First-principles data

At the DFT (r2SCAN) level, Mg6SnSiO2 (P4/mmm) shows a density of states within about 0.2 eV of the Fermi level of 0.060 states/eV per atom, a shear modulus (Hill average) of 61.31 GPa, a Young's modulus (Hill average) of 148.3 GPa, an elastic constant C11 of 168.6 GPa, an elastic constant C12 of 36.37 GPa and an elastic constant C13 of 48.85 GPa.
According to r2SCAN+rVV10, Ni5GaP (P4/mmm) (-0.8% biaxial strain in the (100) plane) has a density of states within about 0.2 eV of the Fermi level of 0.163 states/eV per atom, an energy relative to the unstrained cell of 1.495 meV/atom and a mean in-plane stress, positive in tension of -2.738 GPa.
At the DFT (r2SCAN) level, TiIrCuAl5 (P3m1) shows a density of states within about 0.2 eV of the Fermi level of 0.343 states/eV per atom.
At the DFT (PBEsol) level, TiNi5Cu2 (I4/mmm) (remark: doubtful: the average over energy may be far from the value at the Fermi level itself, and can even change the other way) shows a density of states within about 0.2 eV of the Fermi level of 0.701 states/eV per atom.
At the optB88-vdW+SOC level, CoCu5 (P2/m) (lattice parameters set to AlCu5 values) shows a density of states within about 0.2 eV of the Fermi level of 0.621 states/eV per atom, a largest spin moment on one atom of 1.269 μB and a largest orbital moment on one atom, in size of 0.089 μB.
According to DFT (r2SCAN), Bi5As4Se (Immm) (lattice parameters set to Bi5As4Te values) has a density of states within about 0.2 eV of the Fermi level of 0.389 states/eV per atom.
At the DFT (PBEsol) level, PtAg3Cu4 (Pmm2) (+1.5% biaxial strain parallel to (100), zero out-of-plane strain) shows a density of states within about 0.2 eV of the Fermi level of 0.250 states/eV per atom, an energy relative to the unstrained cell of 5.640 meV/atom and a mean in-plane stress, positive in tension of 4.518 GPa.
At the AM05 level, Pt2Si3 (P63/mmc) shows a density of states within about 0.2 eV of the Fermi level of 0.293 states/eV per atom.
At the DFT (PBEsol) level, RuNiCu3Al5 (P4mm) shows a density of states within about 0.2 eV of the Fermi level of 0.226 states/eV per atom, an elastic constant C12 of 130.4 GPa, an elastic constant C13 of 116.7 GPa and an elastic constant C44 of 109.8 GPa.
According to DFT (r2SCAN), Ca2Au5Al2 (P4/mmm) (-1% biaxial strain in the (100) plane) (remark: doubtful) has a density of states within about 0.2 eV of the Fermi level of 0.417 states/eV per atom.
At the hybrid DFT (HSE06) level, Zr4CN (Cmmm) shows a density of states within about 0.2 eV of the Fermi level of 0.375 states/eV per atom.
According to DFT (r2SCAN), CrAu5 (Cmmm) (uniaxial [010] strain of -2.4%) has a density of states within about 0.2 eV of the Fermi level of 0.308 states/eV per atom, a spin polarisation near the Fermi level of -6.81 % and a largest spin moment on one atom of 3.901 μB.